DFT results

compound	space group	case	theory	remark	result
2-atom aluminum nucleus on the clean MgO(100) surface	-	lowest-energy flat-lying configuration	r²SCAN+rVV10	-	minimum intra-cluster Al-Al bond length 2.74 Å; shortest distance to a surface O atom 1.93 Å; total Bader charge of the cluster 0.25 e; m$_s$ of the cluster (Hirshfeld, net) 0.0 Bohr magnetons; energy to detach the cluster from the support with its shape held frozen (positive if bound) 2.63 eV
clean (110) facet of W	-	reaction Al(iBu)3 → C12H26Al* + H* (by C-H scission; Al(iBu)3 = triisobutylaluminium), cell footprint 1.48 nm²	r²SCAN+rVV10	-	d$_{TS}$(C–H) of the bond cleaved in the reaction 1.62 Å; lower bound on ν$_{imag}$ of the transition state 926 cm⁻¹
surface reaction SiCl$_2$I$_2$* → SiCl$_2$I* + I* on the Si-terminated IrSi(011) surface (axes b < a < c)	-	-	r²SCAN+rVV10//rev-vdW-DF2	the same calculation in rev-vdW-DF2 missed its lab check; DFT didn't follow the whole path	E$_a$ from the adsorbed reactant 0.15 eV; saddle-point energy with respect to the gaseous reactant -0.73 eV
β-Si$_3$N$_4$	P6$_3$/m	B$_\text{Si}$-Vac$_\text{N}$ associate, ground-state structure at each charge state q	HSE06	not checked against measurements	(+2/0) charge transition level above the VBM at -1.5% hydrostatic volume change 1.043 eV; (+2/0) charge transition level above the VBM at +1.5% hydrostatic volume change 1.242 eV; ε(+2/0) − E$_{VBM}$ at -2% biaxial (001) strain 0.823 eV; ε(+2/0) − E$_{VBM}$ at +2% biaxial (001) strain 1.484 eV; ε(+2/0) − E$_{VBM}$ for the lowest-energy orientation under [100] uniaxial stress at -1% strain 1.067 eV; ε(+2/0) − E$_{VBM}$ for the lowest-energy orientation under [100] uniaxial stress at +1% strain 1.172 eV